First-principles data

half-Heusler YAuSn | rev-vdW-DF2 | bulk modulus: 83 GPa
InAlAsSb in Pmm2, on the lattice of GaAlAsSb | PET-OMat-S (machine-learned potential) | bulk modulus: 76 GPa
AgTlTe in Pnma | r2SCAN | bulk modulus: 39 GPa
HgCdTe₂ in R3m | PET-OMat-S+D3(BJ) (machine-learned potential) | bulk modulus: 39 GPa
CdO in Fm-3m | AM05 | bulk modulus: 139 GPa; vs observed: bulk modulus = 148 GPa (halite, static compression)
Zr₂MoN₃ in P-3m1 | SevenNet-0 (machine-learned potential) | bulk modulus: 266 GPa
Cu₂AlGaO₄ in P-3m1 | r2SCAN | bulk modulus: 181 GPa
TiMo₃ in R-3m | MACE-MPA-0 (machine-learned potential) | bulk modulus: 249 GPa
rutile SnO₂ in P4₂/mnm, at 5 GPa | rigid-ion Morse (force field) | bulk modulus: 237 GPa; vs observed: SnO2 (rutile, P42/mnm) at ambient pressure: bulk modulus = 212.31 GPa (298 K, adiabatic, Hill average from single-crystal constants, ultrasonic pulse)
MgSiO₃ in C2/m | PBE | bulk modulus: 116 GPa; vs observed: MgSiO3 (low-pressure clinoenstatite): bulk modulus = 108.5 GPa (300 K, isothermal)
γ-Si₃N₄ in Fd-3m | LDA | bulk modulus: 305 GPa; vs observed: bulk modulus = 290 GPa (γ, spinel, equation of state)
2H-ZnSe | CHGNet 0.3.0 (machine-learned potential) | bulk modulus: 46 GPa; vs observed: ZnSe (F-43m): bulk modulus = 62.5 GPa